DFT results

Formula	System	Theory	Remark	Result
amorphous LaAlO3	reaction Al-O + H2O → Al-OH + H-O of one molecule with one Al-O bond, at one 1.73 Å bond picked as typical, with the attacked Al bonded to 4 O, and the leaving O to 2 Al and 2 La at angles of 84°, 118° and 131° to the bond	r2SCAN+rVV10	this method missed its lab check on reaction energies; a learned potential made the glass; other bonds change too; the search is unsure in glasses with a metal; the attacked bond doesn't fully break	reaction Gibbs energy at 25 °C and 1 bar partial pressure of each gas 1.39 eV; reaction Gibbs energy at 400 °C and 1 bar partial pressure of each gas 2.03 eV; reaction Gibbs energy at 900 °C and 1 bar partial pressure of each gas 2.85 eV
organosilicate glass (SiCOH) with CH3/Si = 1 (Si₂₂C₂₂O₃₃H₆₆ model)	reaction Si-CH3 + CH3OH → Si-OCH3 + CH4 of one molecule with one Si-CH3 bond, for one 1.85 Å Si–C bond selected for low transition-state energy, attacked Si coordinated by 2 O and 2 C, leaving C by 3 H and 1 Si, at 111°, 111° and 112° to the breaking bond	r2SCAN+rVV10	this method missed its lab check on reaction energies; the glass is a bond-switching model	Gibbs energy of reaction Δ_rG (25 °C, by-product as a free gas, all partial pressures 1 bar) -1.22 eV; Gibbs energy of reaction Δ_rG (400 °C, by-product as a free gas, all partial pressures 1 bar) -1.13 eV; Gibbs energy of reaction Δ_rG (900 °C, by-product as a free gas, all partial pressures 1 bar) -1.01 eV
amorphous Hf2Si2O5N2	reaction Hf-N + H2 → Hf-H + H-N of one molecule with one Hf-N bond, at one 2.41 Å bond picked as typical, with the attacked Hf bonded to 5 O and 3 N, and the leaving N to 2 Si and 2 Hf at angles of 90°, 97° and 129° to the bond	r2SCAN+rVV10	this method missed its lab check on reaction energies; a learned potential made the glass; other bonds change too; the search is unsure in glasses with a metal; the attacked bond doesn't fully break; the search may have missed a lower form; the product is barely a minimum	reaction Gibbs energy at 25 °C and 1 bar partial pressure of each gas 2.90 eV; reaction Gibbs energy at 400 °C and 1 bar partial pressure of each gas 3.43 eV; reaction Gibbs energy at 900 °C and 1 bar partial pressure of each gas 4.15 eV
Si-rich a-SiN:H with 13 at.% H (Si₅₂N₅₆H₁₆ model)	reaction Si-H + NH3 → Si-NH2 + H2 of one molecule with one Si-H bond, at one 1.48 Å bond picked as typical, with the attacked Si bonded to H at 1.48, N at 1.75, N at 1.76 and Si at 2.25 Å, and the leaving H to 1 Si	r2SCAN+rVV10	this method missed its lab check on reaction energies; the glass is a bond-switching model	Gibbs energy of reaction Δ_rG (25 °C, by-product as a free gas, all partial pressures 1 bar) -0.28 eV; Gibbs energy of reaction Δ_rG (400 °C, by-product as a free gas, all partial pressures 1 bar) -0.16 eV; Gibbs energy of reaction Δ_rG (900 °C, by-product as a free gas, all partial pressures 1 bar) -0.07 eV
BPSG with an atomic ratio B:P:Si = 3:2:14 (modeled as Si₂₈B₆P₄O₇₅)	reaction Si-O + HCl → Si-Cl + H-O of one molecule with one Si-O bond, at a typical Si–O–Si linkage of 138°, breaking bond 1.6 Å, target Si bonded to 4 O, leaving O to 2 Si	r2SCAN+rVV10	this method missed its lab check on reaction energies; the glass is a bond-switching model; the attacked bond doesn't fully break	reaction Gibbs energy at 25 °C and 1 bar partial pressure of each gas 1.75 eV; reaction Gibbs energy at 400 °C and 1 bar partial pressure of each gas 2.36 eV; reaction Gibbs energy at 900 °C and 1 bar partial pressure of each gas 3.14 eV
amorphous WO3	reaction W-O + HCl → W-Cl + H-O of one molecule with one W-O bond, at one 1.7 Å bond picked for a low transition state, with the attacked W bonded to 5 O, and the leaving O to 1 W	r2SCAN+rVV10	this method missed its lab check on reaction energies; a learned potential made the glass; other bonds change too; its cells are open ones, with large voids; the search is unsure in glasses with a metal; the attacked bond doesn't fully break	reaction Gibbs energy at 25 °C and 1 bar partial pressure of each gas -0.53 eV; reaction Gibbs energy at 400 °C and 1 bar partial pressure of each gas 0.03 eV; reaction Gibbs energy at 900 °C and 1 bar partial pressure of each gas 0.74 eV
amorphous Zr₂Al₂O₇ network	reaction Al-O + H2 → Al-H + H-O of one molecule with one Al-O bond, for cleavage of one 1.81 Å bond chosen for its low final-state energy, with attack on Al bound to 5 O and the leaving O bridging 2 Al and 1 Zr at 104° and 136° to the cleaved bond	r2SCAN+rVV10	this method missed its lab check on reaction energies; a learned potential made the glass; other bonds change too; the search is unsure in glasses with a metal; the attacked bond doesn't fully break	reaction Gibbs energy at 25 °C and 1 bar partial pressure of each gas 1.46 eV; reaction Gibbs energy at 400 °C and 1 bar partial pressure of each gas 1.97 eV; reaction Gibbs energy at 900 °C and 1 bar partial pressure of each gas 2.67 eV
amorphous Ta2O5	reaction Ta-O + H2S → Ta-SH + H-O of one molecule with one Ta-O bond, at one 1.94 Å bond picked for a low product, with the attacked Ta bonded to 6 O, and the leaving O to 2 Ta at an angle of 133° to the bond	r2SCAN+rVV10	this method missed its lab check on reaction energies; a learned potential made the glass; other bonds change too; the search is unsure in glasses with a metal; the attacked bond doesn't fully break	reaction Gibbs energy at 25 °C and 1 bar partial pressure of each gas 0.52 eV; reaction Gibbs energy at 400 °C and 1 bar partial pressure of each gas 1.18 eV; reaction Gibbs energy at 900 °C and 1 bar partial pressure of each gas 2.01 eV
borosilicate glass with a 4:15 molar ratio of boron to silicon (model composition Si₃₀B₈O₇₂)	reaction Si-O + HCl → Si-Cl + H-O of one molecule with one Si-O bond, at a typical Si–O–Si linkage of 144°, breaking bond 1.61 Å, target Si bonded to 4 O, leaving O to 2 Si	r2SCAN+rVV10	this method missed its lab check on reaction energies; the glass is a bond-switching model	reaction Gibbs energy at 25 °C and 1 bar partial pressure of each gas 1.36 eV; reaction Gibbs energy at 400 °C and 1 bar partial pressure of each gas 1.93 eV; reaction Gibbs energy at 900 °C and 1 bar partial pressure of each gas 2.64 eV
a-SiC:H with 42 at.% H (modeled as Si₄₀C₄₄H₆₀)	reaction Si-C + HCl → Si-Cl + H-C of one molecule with one Si-C bond, single typical site, bond length 1.88 Å, first shell of target Si: 4 C, of leaving C: 2 H and 2 Si, angles to the bond at C: 107°, 108°, 111°	r2SCAN+rVV10	this method missed its lab check on reaction energies; the glass is a bond-switching model	reaction Gibbs energy at 25 °C and 1 bar partial pressure of each gas 1.71 eV; reaction Gibbs energy at 400 °C and 1 bar partial pressure of each gas 2.32 eV; reaction Gibbs energy at 900 °C and 1 bar partial pressure of each gas 3.11 eV
amorphous Nb₂O₅ network	reaction Nb-O + HBr → Nb-Br + H-O of one molecule with one Nb-O bond, at a typical Nb–O–Nb linkage of 166°, breaking bond 1.94 Å, target Nb bonded to 7 O, leaving O to 2 Nb	r2SCAN+rVV10	this method missed its lab check on reaction energies; a learned potential made the glass; other bonds change too; the search is unsure in glasses with a metal; the attacked bond doesn't fully break	reaction Gibbs energy at 25 °C and 1 bar partial pressure of each gas 0.75 eV; reaction Gibbs energy at 400 °C and 1 bar partial pressure of each gas 1.37 eV; reaction Gibbs energy at 900 °C and 1 bar partial pressure of each gas 2.18 eV
amorphous SrTiO₃ network	reaction Sr-O + H2 → Sr-H + H-O of one molecule with one Sr-O bond, for one 2.55 Å bond chosen for a low-energy transition state, attacked Sr bonded to 8 O, leaving O bonded to 2 Ti and 2 Sr at 99°, 118° and 155° to that bond	r2SCAN+rVV10	this method missed its lab check on reaction energies; a learned potential made the glass; other bonds change too; the search is unsure in glasses with a metal; reducing the cations instead may be far more favourable; the attacked bond doesn't fully break	reaction Gibbs energy at 25 °C and 1 bar partial pressure of each gas 0.81 eV; reaction Gibbs energy at 400 °C and 1 bar partial pressure of each gas 1.33 eV; reaction Gibbs energy at 900 °C and 1 bar partial pressure of each gas 2.02 eV